Simulation summary

According to DFT (PBEsol), NZr₂ [P4₂/mnm, tetragonal] has a formation energy of -1.38 eV/atom.

According to SCAN+rVV10, CuMg₄Sc₄Zn [Cmmm, orthorhombic] has a formation energy of -0.17 eV/atom.

At the r2SCAN+D3(BJ) level, Br₂ClI₆Sc₃ [Cm, monoclinic] shows a formation energy of -1.67 eV/atom.

According to DFT (PBEsol), AgC₄GaN₄ [P4̄3m, cubic] has a formation energy of 0.48 eV/atom.

At the DFT (PBEsol) level, ordered Ta₀.₅Nb₀.₅Mo [F4̄3m, cubic] shows a formation energy of -0.09 eV/atom.

At the BLYP level, Na₃O₈P₂Sc [C2/m, monoclinic] (remark: doubtful: it includes the strain energy of another functional's geometry) shows a formation energy of -2.60 eV/atom.

According to DFT (PBEsol), Zr4BN3 [Pm-3m] has a formation energy of -1.63 eV/atom.

According to optB88-vdW, HfIrSn [F-43m] has a formation energy of -0.72 eV/atom.

According to DFT (PBEsol), ordered LiCl₀.₅Br₀.₅ [I4̄2d, tetragonal] has a formation energy of -1.76 eV/atom.

According to r2SCAN meta-GGA, LaSc2InN4 [P4/mmm] has a formation energy of -1.22 eV/atom.

At the vdW-DF-cx level, In₂SbSn [R3m, rhombohedral] (remark: doubtful: it includes the strain energy of another functional's geometry) shows a formation energy of 0.06 eV/atom.

According to HSE06 hybrid DFT, Zr2AgIn [Pmmm] has a formation energy of -0.19 eV/atom.

At the DFT-LDA level, Rb2TiCl4Br2 [I4/mmm] shows a formation energy of -1.96 eV/atom.

According to DFT-LDA, AlO₆Sc₂Y [R3, rhombohedral] (remark: doubtful: it includes the strain energy of another functional's geometry) has a formation energy of -3.65 eV/atom.

According to rVV10, ordered WOI₃.₅Br₀.₅ [P1, triclinic] has a formation energy of -1.01 eV/atom.

At the r2SCAN+D4 level, Al₂Ba₃Zn [P4/mmm, tetragonal] shows a formation energy of -0.06 eV/atom.

According to DFT-LDA, ordered CdS₀.₄Se₀.₆ [R3̄m, rhombohedral] has a formation energy of -0.50 eV/atom.

According to PET-OMAD-S (machine-learned potential), AuCu₂La₃ [P4/mmm, tetragonal] has a formation energy of -0.43 eV/atom.

At the optB86b-vdW level, NbSe₆SnZr [R3, rhombohedral] (remark: doubtful: it includes the strain energy of another functional's geometry) shows a formation energy of -0.80 eV/atom.

According to AM05, BaGaInS4 [P4/nbm] (remark: doubtful: it includes the strain energy of another functional's geometry) has a formation energy of -1.06 eV/atom.

At the DFT (PBEsol) level, KNa2P [Pmmn] shows a formation energy of -0.29 eV/atom.

According to HSE06 hybrid DFT, Al₄MoNbTi₂ [Pmmm, orthorhombic] (remark: doubtful: it includes the strain energy of another functional's geometry) has a formation energy of -0.40 eV/atom.

At the r2SCAN meta-GGA level, B₄MoV [Immm, orthorhombic] shows a formation energy of -0.52 eV/atom.

According to r2SCAN meta-GGA, Ba₂O₆RuSr [R3̄, rhombohedral] (remark: not the ground state) has a formation energy of -2.35 eV/atom.

At the HSE06 hybrid DFT level, C₃Hf₂Nb [P3̄m1, trigonal] (remark: doubtful: it includes the strain energy of another functional's geometry) shows a formation energy of -0.95 eV/atom.

At the MACE-MPA-0 (machine-learned potential) level, AgCuSnZr [F4̄3m, cubic] shows a formation energy of -0.08 eV/atom.

At the DFT-LDA level, chalcopyrite As₂GeMg shows a formation energy of -0.24 eV/atom.

At the r2SCAN meta-GGA level, GaLaMg₂Pt [I4mm, tetragonal] shows a formation energy of -0.72 eV/atom.

At the r2SCAN meta-GGA level, ordered K₀.₅Rb₀.₅LiS [P4mm, tetragonal] shows a formation energy of -1.42 eV/atom.

According to DFT-LDA, ordered In₀.₂₅Ga₀.₇₅P₀.₅As₀.₅ [P3m1, trigonal] (remark: doubtful: it includes the strain energy of another functional's geometry) has a formation energy of -0.27 eV/atom.

At the DFT-LDA level, Al₃CoMg₂ [P6₃/mmc, hexagonal] (remark: doubtful: it includes the strain energy of another functional's geometry) shows a formation energy of -0.21 eV/atom.

At the r2SCAN+rVV10 level, Sn4Se3S3 [P2/m] shows a formation energy of -0.47 eV/atom.